Simulation summary

MgO in Fm-3m, Ga on Mg's site next to interstitial H, charge -1, spin 1/2, about C3v symmetry, nucleus: Ga with 1 H at 1.61 Å, part of the defect and with the most spin / PBEsol on HSE06 geometries (remark: this charge is never the stable one) / ⁶⁹Ga quadrupolar coupling constant C<sub>Q</sub> -45.8 MHz / spin-up minus spin-down electron count in the atom's Voronoi cell 0.343 electrons
β-Ga<sub>2</sub>O<sub>3</sub>, Sn–C defect pair (Sn<sub>Ga</sub>–C<sub>O</sub>), charge 0, spin 1/2, on the Ga site with 6 O at a mean 2.00 Å and the O site with 3 Ga at a mean 1.87 Å, about Cs symmetry, nucleus: Ga with 6 O at 1.95 to 2.11 Å, 3.36 Å from the atom with the most spin / r²SCAN on HSE06 geometries (remark: this charge is never the stable one) / ⁶⁹Ga quadrupolar coupling constant C<sub>Q</sub> 12.8 MHz / spin-up minus spin-down electron count in the atom's Voronoi cell -0.001 electrons
GaN, Fe–As defect pair (Fe<sub>Ga</sub>–As<sub>N</sub>), charge +1, spin 2, about C3v symmetry, nucleus: Ga with 4 N at 1.94 to 1.95 Å, 3.25 Å from the atom with the most spin, mean of 6 alike / HSE (remark: may be spin-contaminated) / ⁶⁹Ga quadrupolar coupling constant C<sub>Q</sub> -5.72 MHz / EFG asymmetry (V<sub>xx</sub> − V<sub>yy</sub>)/V<sub>zz</sub> 0.65 / spin-up minus spin-down electron count in the atom's Voronoi cell 0.010 electrons / atomic s spin population ρ<sub>s</sub> (PAW sphere) 0.002 electrons / PAW-sphere p spin population of the atom 0.006 electrons / N<sub>d</sub>↑ − N<sub>d</sub>↓ in the atom's PAW sphere 0.004 electrons
monoclinic ZrO<sub>2</sub>, substitutional Ga impurity at the Zr site (Ga<sub>Zr</sub>), charge +2, spin 3/2, about C1 symmetry, nucleus: Ga with 5 O at 1.87 to 2.17 Å, part of the defect, 2.17 Å from the atom with the most spin / HSE (remark: a lower, rearranged state exists) / ⁶⁹Ga quadrupolar coupling constant C<sub>Q</sub> -26.2 MHz / EFG asymmetry (V<sub>xx</sub> − V<sub>yy</sub>)/V<sub>zz</sub> 0.59 / spin-up minus spin-down electron count in the atom's Voronoi cell -0.012 electrons / atomic s spin population ρ<sub>s</sub> (PAW sphere) -0.007 electrons / PAW-sphere p spin population of the atom -0.011 electrons / N<sub>d</sub>↑ − N<sub>d</sub>↓ in the atom's PAW sphere 0.001 electrons
α-Al<sub>2</sub>O<sub>3</sub>, Ge–Ga defect pair (Ge<sub>Al</sub>–Ga<sub>Al</sub>), charge 0, spin 1/2, about C3 symmetry, nucleus: Ga with 6 O at 1.90 to 2.05 Å, part of the defect, 2.79 Å from the atom with the most spin / r²SCAN on HSE06 geometries (remark: this charge is never the stable one) / ⁶⁹Ga quadrupolar coupling constant C<sub>Q</sub> 11.5 MHz / spin-up minus spin-down electron count in the atom's Voronoi cell -0.002 electrons